## a-InGaZnO₄ cooled at a rate of 3 × 10¹² K/s, O atom (bonded to 1 In, 1 Ga and 1 Zn at 1.81 to 2.04 Å), defect-free, melt-quenched sample 2
r2SCAN with semicore states results
remark: such values missed their lab check; a learned potential made the glass
¹⁷O quadrupolar coupling constant C_Q: 5.85 MHz